Compound, System, Functional, Remark, Mass-weighted displacement ΔQ between charge states +3 and +2 [amu^½ Å], Maximum displacement of any atom between the q = +3 and q = +2 geometries [Å]
monoclinic hafnium oxide, "tellurium substituting for oxygen (TeO), O site type: 4 × Hf at mean 2.20 Å, spin polarization 1 μB at q = +3 and 0 μB at q = +2, metastable minimum used for q = +2", HSE06 hybrid DFT, it has rearranged away from the named sites; one charge is never the lowest (negative U), 3.46, 0.25